formula & symmetry & functional & mean separation ⟨d⟩ between vanadium and its 2 closest neighbors [Å] \\
\hline
Zr₂VGaN & Cmc2₁ & DFT-r2SCAN & 2.060 \\